Calculated properties

orthorhombic GeAsSe [Pnna, orthorhombic], Cl interstitial
functional: DD-RSH-CAM
nearest-neighbour Cl–As distance, charge state +1: 2.14 Å
nearest-neighbour Cl–Ge distance, charge state -1: 2.78 Å